Calculated properties

The Y_{Hf}–Zr_{Hf} complex in ferroelectric orthorhombic hafnium(IV) oxide (charge +1, spin 1, about C1 symmetry, nucleus: Y with 7 O at 2.14 to 2.42 Å, part of the defect, 4.63 Å from the atom with the most spin) was studied in DFT-HSE06 (remark: the electron may be partly the host's own), where its spin-up minus spin-down electron count in the atom's Voronoi cell equals 0.003 electrons, its net p-electron spin within the atom's projector augmented-wave sphere equals 0.007 electrons and its f-electron spin density integrated over the atomic PAW sphere equals 0.002 electrons.